Calculated properties

ordered PbS0.25Se0.25Te0.5 (010) in Cm, 4.4 Å thick film
functional: GGA-PBEsol
electron affinity χ: 3.47 eV

Al2CaTe4 (100) in I422, 12.0 Å thick film
functional: HSE
electron affinity χ: 3.65 eV

As2Se3 (arsenic triselenide) in P-3m1, two-dimensional (2D) nanosheet, 1L nanosheet
functional: r2SCAN+D3(BJ)
electron affinity χ: 4.52 eV

In2VO5 in Cmcm, (001) surface, 10.3 Å film
functional: r2SCAN+D3(BJ)-ATM
electron affinity χ: 4.50 eV

HI2K (100) in I4/mcm, 11.8 Å thick film
functional: DFT-LDA
electron affinity χ: 2.58 eV

SrCaSi in F-43m, (110) surface, 12.9 Å film
functional: r²SCAN
electron affinity χ: 2.64 eV

N2S3Cl2 (thiodithiazyl dichloride) in P2_1, two-dimensional (2D) nanosheet, 1L nanosheet
functional: DFT-LDA
remark: doubtful
electron affinity χ: 4.51 eV

BrINbSe2 in P-1, two-dimensional (2D) nanosheet, 1L nanosheet
functional: r2SCAN+rVV10
electron affinity χ: 4.12 eV

SrTa2O6 (strontium metatantalate) in P-31m, (10-11) surface plane, 10.4 Å thick film
functional: TM
electron affinity χ: 2.75 eV

ordered Cd0.4Zn0.6S0.4Se0.6 (11-20) in R3m, 8.0 Å thick film
functional: BEEF-vdW
electron affinity χ: 4.31 eV

MoO2Cl2 in Cc, sheet, 1 layer
functional: DFT-LDA
electron affinity χ: 5.80 eV

Ga2Al3AsSb4 in Cm, (010) surface, 4.3 Å film
functional: sX-LDA
electron affinity χ: 3.87 eV